First-principles data

When Li2AuCl3 (space group P2/c) is calculated with r²SCANh, the calculated E$_{gap}$ is 3.52 eV.

When Rb2K4S3 (space group Ama2) is calculated with HSE06, the calculated smallest direct gap is 2.98 eV.

We ran G0W0 with the Bethe-Salpeter equation (from r²SCAN) on Ca$_3$P$_3$N$_7$ (space group P2/c, #13) (remark: estimated for the indirect exciton, with the direct one at 5.05 eV) and found that its calculated E$_g$^opt (G0W0+BSE) is 4.93 eV.

When Li4Mn2P3 (space group C222) is calculated with r²SCAN, the volumetric mass density is 2.62 g/cm^3, the signed distance to the hull of all other phases (positive above) is 33 meV/atom and the Fermi-level density of states is 0.20 per eV per atom.